DFT-PBE gives MoTaV2O8 (space group Cmmm) (uniaxially strained by -1.5% along [100]) a volume of 11 Å³ per atom.
DFT-PBE predicts that CrLiCsO4 (space group F-43m) (remark: without LO-TO splitting) has a highest zone-center phonon of 914 cm⁻¹.
rev-vdW-DF2 predicts that ordered Ta0.2Nb0.8N (space group Cm) (under biaxial strain of +3% in the (001) plane) has a density of states within about 0.2 eV of the Fermi level of 0.091 states/eV per atom.
GW (G0W0 from PBEsol) gives ordered Hf0.5Zr0.5O2 (space group Pc) a calculated smallest direct gap of 5.957 eV.